Computed values

- CdSb-type ZnSb: DFT-r2SCAN ΔHf -0.1 eV per atom [observed: formation enthalpy -4.552 kcal/mol (298 K)]
- Fe2Ni5Al (space group I4/mmm): DFT-r2SCAN ΔHf -0.2 eV per atom
- WSiO₅ (space group Pnma): DFT-r2SCAN ΔHf -2.6 eV per atom
- Ba₂CuO₂Br (space group R3̄m): DFT-r2SCAN ΔHf -2.3 eV per atom